Computed values

1. RuSi2 (space group Fm-3m): PBEsol+SOC density of states within about 0.2 eV of the Fermi level 0.736 states/eV per atom
2. In2GaAsSb2 (space group P3m1), (0001) biaxial strain, ε = -0.75%: SG4 (remark: without LO-TO splitting) highest zone-center phonon frequency 216 cm⁻¹
3. Ag2ZnSiTe4 (space group I-4): PBEsol (remark: doubtful) static dielectric constant 13.5
4. CaCd5P4 (space group P-3m1), keeping the CaMg5P4 lattice: HSE06 computed band gap 0.62 eV
5. MoVFeAl (space group P4mm): WC density of states within about 0.2 eV of the Fermi level 0.748 states/eV per atom, mean Fermi velocity 2.052 10⁵ m/s, spin polarisation near the Fermi level 7.43 %, largest spin moment on one atom 1.603 μB
6. Pd2Ag2Al (space group I4/mmm): r2SCAN resistivity from phonons at 300 K (in the basal plane) 4.233 μΩ cm, resistivity from phonons at 300 K (along c) 3.093 μΩ cm, electron-phonon coupling constant λ 0.142, electrons' mean free path at 300 K 35.75 nm
7. MoRu2 (space group I4/mmm): r2SCAN density of states within about 0.2 eV of the Fermi level 1.233 states/eV per atom, mean Fermi velocity 4.415 10⁵ m/s, Drude plasma energy (mean over directions) 7.755 eV, Drude plasma energy (in the basal plane) 8.172 eV, Drude plasma energy (along c) 6.844 eV, resistivity times mean free path, ρλ (mean over directions) 4.495 10⁻¹⁶ Ω m²
8. MgGeBi2 (space group I-42d): PBEsol formation energy 0.11 eV per atom